Calculated properties

1. CuV(PO4)2 (P21/m): DFT (r2SCAN) average on-site harmonic force constant for copper 207 N/m, average on-site harmonic force constant for vanadium 396 N/m, average on-site harmonic force constant for phosphorus 937 N/m, average on-site harmonic force constant for oxygen 345 N/m
2. TiBr2 (P-3m1): r2SCAN+U+rVV10 average on-site harmonic force constant for titanium 110 N/m, average on-site harmonic force constant for bromine 75 N/m
3. Ba3Rh2ZrO9 (P63/mmc): DFT (r2SCAN) average on-site harmonic force constant for barium 81 N/m, average on-site harmonic force constant for rhodium 549 N/m, average on-site harmonic force constant for zirconium 290 N/m, average on-site harmonic force constant for oxygen 164 N/m
4. CoPtRuO6 (P-31c): r2SCAN+U average on-site harmonic force constant for cobalt 139 N/m, average on-site harmonic force constant for platinum 655 N/m, average on-site harmonic force constant for ruthenium 420 N/m, average on-site harmonic force constant for oxygen 217 N/m